DFT results

formula	symmetry	system	functional	remark	result
Zr6ON	R32, rhombohedral	H interstitial defect (H_i)	r2SCAN	-	binding energy of a single interstitial H atom 0.73 eV; relaxation volume of one H interstitial 0.1 Å^3; net cell magnetic moment change ΔM for one added H atom 0.00 μ_B
ditungsten carbide	Pbcn, orthorhombic	H interstitial defect (H_i)	r2SCAN	-	binding energy of a single interstitial H atom -0.69 eV; relaxation volume of one H interstitial 1.3 Å^3; net cell magnetic moment change ΔM for one added H atom 0.00 μ_B
W5Mo	Cmmm, orthorhombic	H interstitial defect (H_i)	r2SCAN	-	binding energy of a single interstitial H atom -0.77 eV; relaxation volume of one H interstitial 2.8 Å^3; net cell magnetic moment change ΔM for one added H atom 0.00 μ_B
YNi4P2	P4_2/mnm, tetragonal	H interstitial defect (H_i)	r2SCAN	-	binding energy of a single interstitial H atom -0.12 eV; relaxation volume of one H interstitial 3.8 Å^3; net cell magnetic moment change ΔM for one added H atom 0.00 μ_B
Hf3Ge	P4_2/n, tetragonal	H interstitial defect (H_i)	PBEsol	-	binding energy of a single interstitial H atom 1.00 eV; relaxation volume of one H interstitial 1.3 Å^3; net cell magnetic moment change ΔM for one added H atom 0.00 μ_B
CsCl-type MgPd	Pm-3m	interstitial H	r2SCAN	in a cell of 8 atoms	binding energy of a single interstitial H atom -0.17 eV; relaxation volume of one H interstitial 4.4 Å^3
InAlO2	R-3m	interstitial H	r2SCAN	may include the filling of a band	binding energy of a single interstitial H atom -1.31 eV
BaAgIn4	Cmcm, orthorhombic	H interstitial defect (H_i)	r2SCAN	-	binding energy of a single interstitial H atom -0.26 eV; relaxation volume of one H interstitial 9.5 Å^3; net cell magnetic moment change ΔM for one added H atom 0.00 μ_B
ordered TiGe0.125Si0.875	P-1, triclinic	H interstitial defect (H_i)	r2SCAN	-	binding energy of a single interstitial H atom -0.21 eV; relaxation volume of one H interstitial 1.0 Å^3; net cell magnetic moment change ΔM for one added H atom 0.00 μ_B
Co14Al	P4_2/mnm, tetragonal	H interstitial defect (H_i)	r2SCAN	-	binding energy of a single interstitial H atom -0.44 eV; relaxation volume of one H interstitial 2.4 Å^3; net cell magnetic moment change ΔM for one added H atom -0.51 μ_B; total moment difference M_tot(host) − M_tot(host + one H atom) 0.51 μ_B
C14 Laves phase BaMg2	-	H interstitial defect (H_i)	r2SCAN	in a cell of 12 atoms	binding energy of a single interstitial H atom 0.38 eV; relaxation volume of one H interstitial 1.6 Å^3
HfTi4N4	I4/m, tetragonal	H interstitial defect (H_i)	r2SCAN	-	binding energy of a single interstitial H atom 0.31 eV; relaxation volume of one H interstitial 0.0 Å^3; net cell magnetic moment change ΔM for one added H atom 0.00 μ_B
VTe4	P4/mcc, tetragonal	H interstitial defect (H_i)	r2SCAN+rVV10	-	binding energy of a single interstitial H atom -0.77 eV; relaxation volume of one H interstitial 4.4 Å^3; net cell magnetic moment change ΔM for one added H atom 3 μ_B
ordered Hf0.5Ti1.5C	P-3m1, trigonal	H interstitial defect (H_i)	r2SCAN	-	binding energy of a single interstitial H atom 1.12 eV; relaxation volume of one H interstitial 2.2 Å^3; net cell magnetic moment change ΔM for one added H atom 3.19 μ_B
Ag2P3	C2/m, monoclinic	H interstitial defect (H_i)	r2SCAN	-	binding energy of a single interstitial H atom -0.94 eV; relaxation volume of one H interstitial 4.2 Å^3; net cell magnetic moment change ΔM for one added H atom 0.00 μ_B
CaGdO2	R-3m, rhombohedral	H interstitial defect (H_i)	r2SCAN	-	binding energy of a single interstitial H atom 0.11 eV; relaxation volume of one H interstitial 5.3 Å^3; net cell magnetic moment change ΔM for one added H atom 0.10 μ_B
nickel digermanide	Cmce, orthorhombic	H interstitial defect (H_i)	r2SCAN	-	binding energy of a single interstitial H atom -0.97 eV; relaxation volume of one H interstitial 7.2 Å^3; net cell magnetic moment change ΔM for one added H atom 0.00 μ_B
vanadium tetraphosphide	C2/c, monoclinic	H interstitial defect (H_i)	r2SCAN	-	binding energy of a single interstitial H atom -0.56 eV; relaxation volume of one H interstitial -0.8 Å^3; net cell magnetic moment change ΔM for one added H atom 1 μ_B
MnP-type nickel monosilicide	-	H interstitial defect (H_i)	r2SCAN	-	binding energy of a single interstitial H atom -1.03 eV; relaxation volume of one H interstitial 3.3 Å^3; net cell magnetic moment change ΔM for one added H atom 0.00 μ_B
full-Heusler Ni2HfSn	-	H interstitial defect (H_i)	r2SCAN	-	binding energy of a single interstitial H atom -0.50 eV; relaxation volume of one H interstitial 3.5 Å^3; net cell magnetic moment change ΔM for one added H atom 0.00 μ_B
MnFeCo2	P4/mmm, tetragonal	H interstitial defect (H_i)	r2SCAN	-	binding energy of a single interstitial H atom -0.05 eV; relaxation volume of one H interstitial 3.9 Å^3; net cell magnetic moment change ΔM for one added H atom 0.69 μ_B
CaPd5	P6/mmm, hexagonal	H interstitial defect (H_i)	r2SCAN	-	binding energy of a single interstitial H atom 0.44 eV; relaxation volume of one H interstitial -8.1 Å^3; net cell magnetic moment change ΔM for one added H atom 0.00 μ_B
MnP-type PdSi	Pnma	interstitial H	PBEsol	-	binding energy of a single interstitial H atom -1.12 eV; relaxation volume of one H interstitial 4.7 Å^3; net cell magnetic moment change ΔM for one added H atom 0.00 μ_B
Nb4FeSi	P4/mcc, tetragonal	H interstitial defect (H_i)	r2SCAN	-	binding energy of a single interstitial H atom 0.49 eV; relaxation volume of one H interstitial 2.9 Å^3; net cell magnetic moment change ΔM for one added H atom 0.00 μ_B
Ti5VC4	C2/m	interstitial H	r2SCAN	-	binding energy of a single interstitial H atom 0.82 eV; relaxation volume of one H interstitial 0.4 Å^3; net cell magnetic moment change ΔM for one added H atom 2.55 μ_B
Y4Si3	I-43d, cubic	H interstitial defect (H_i)	r2SCAN	-	binding energy of a single interstitial H atom -0.02 eV; relaxation volume of one H interstitial 2.4 Å^3; net cell magnetic moment change ΔM for one added H atom 0.00 μ_B
NiPd3Sb2	Cmc2_1, orthorhombic	H interstitial defect (H_i)	r2SCAN	-	binding energy of a single interstitial H atom -0.18 eV; relaxation volume of one H interstitial 2.7 Å^3; net cell magnetic moment change ΔM for one added H atom 0.00 μ_B
Ni8Pd3As4	Fm-3m	interstitial H	r2SCAN	-	binding energy of a single interstitial H atom -0.09 eV; relaxation volume of one H interstitial 2.6 Å^3; net cell magnetic moment change ΔM for one added H atom 0.00 μ_B
SrMg11Cu	C2/m, monoclinic	H interstitial defect (H_i)	r2SCAN	-	binding energy of a single interstitial H atom 0.19 eV; relaxation volume of one H interstitial 1.4 Å^3; net cell magnetic moment change ΔM for one added H atom 0.00 μ_B
ScHf5N4	C2/m, monoclinic	H interstitial defect (H_i)	r2SCAN	-	binding energy of a single interstitial H atom 0.56 eV; relaxation volume of one H interstitial -0.5 Å^3; net cell magnetic moment change ΔM for one added H atom 0.00 μ_B
ZrSiO4	I41/amd	interstitial H	r2SCAN	-	binding energy of a single interstitial H atom -3.17 eV; relaxation volume of one H interstitial 6.1 Å^3; net cell magnetic moment change ΔM for one added H atom 0.99 μ_B
LaMg2	P63/mmc	interstitial H	r2SCAN	in a cell of 12 atoms	binding energy of a single interstitial H atom 0.56 eV; relaxation volume of one H interstitial 3.2 Å^3